DFT results

- 3-atom Re cluster on bare β-Si<sub>3</sub>N<sub>4</sub>(0001), unreacted with the surface: rev-vdW-DF2 (remark: the same calculation in r2SCAN+rVV10 missed its lab check; the surface is metastable, as it has a lower form) energy of the heaped or upright form less the flat-lying form 1.49 eV
- bare, unpassivated (101) surface of the anatase polymorph of TiO<sub>2</sub>, S atom (bonded to H and C, and to Ti of the surface) of intact adsorbed EtSH, coverage 0.86 per nm²: HSE06 ΔSCF on r2SCAN+rVV10 geometries (remark: not checked against measurements) core-level S 2p3/2 binding-energy shift (relative to S bonded to H and C in gaseous EtSH) -0.13 eV
- a-In-Zn-O (cation ratio In:Zn = 1:5), O atom (bonded to 1 In and 3 Zn; 3.47 Å from the defect) at interstitial H (charge +1; as a hydroxyl; nearest metals Zn at 2.2 Å, Zn at 2.4 Å, Zn at 2.5 Å, Zn at 2.6 Å and Zn at 3.0 Å): LAK on r2SCAN geometries (remark: such values missed their lab check; a learned potential made the glass; includes a lasting rearrangement of the glass) quadrupole coupling C_Q of ¹⁷O 3.44 MHz
- the reaction (CH3)2NNH2* → CH3N(CH2)NH2* + H* on Rh(111) precovered with 1.9 (EtCp) per nm², 1.57 nm² cell: rev-vdW-DF2 C-H distance in the transition state (breaking bond) 1.54 Å, magnitude of the transition state's imaginary frequency (rigid slab) 956 cm-1, net Bader charge on the adsorbate in the transition state 0.14 e, zero-point correction to the forward barrier -0.16 eV
- Cu<sub>2</sub>O(111), initially unterminated, after 7.3 O/nm² were exchanged for 2 Cl each, 1.24 nm² cell: r2SCAN+rVV10 (remark: a rebuilt layer, which a real surface needn't reach; from a provisional projection) mean ICOHP of the intact back bonds to Cu before the modification (lifted surface Cu bonded to 3 Cl of the added atoms) -1.05 eV, mean ICOHP of the intact back bonds to Cu after the modification (lifted surface Cu bonded to 3 Cl of the added atoms) -0.39 eV
- elementary step AlF<sub>2</sub>I* + * → AlF<sub>2</sub>* + I* on NiAl(100) with Al termination: r2SCAN+rVV10//rev-vdW-DF2 (remark: this method puts whole depositions too far uphill) reaction energy (each species adsorbed separately) -0.12 eV
- HfZrO<sub>4</sub> (hafnium zirconate) (Pc), Sr<sub>Hf</sub>-Ta<sub>Hf</sub>, polar orthorhombic phase, Hf and Zr in alternate (001) planes, charge -2, spin 1/2, about C1 symmetry, nucleus: Ta with 7 O at 2.02 to 2.33 Å, part of the defect and with the most spin: HSE06 (remark: transition-metal guests' couplings missed their lab check; the orbital term is left out, and may be large; the isotropic part lacks core polarization; in a test radical the isotropic part was over 25% off the all-electron value) axial ¹⁸¹Ta hyperfine coupling b (A∥ = a + 2b) -75.3 MHz
- zinc-blende ZnS (F-43m), N migration by the interstitial mechanism, path: the lowest for long-range travel, charge -1: HSE06 (remark: a rival form or path lies close; not checked against measurements) lowest principal value of the saddle's elastic dipole less the ground state's orientation average (positive if it expands the crystal) -4.0 eV, middle principal value of the saddle's elastic dipole less the ground state's orientation average (positive if it expands the crystal) 1.1 eV, highest principal value of the saddle's elastic dipole less the ground state's orientation average (positive if it expands the crystal) 4.2 eV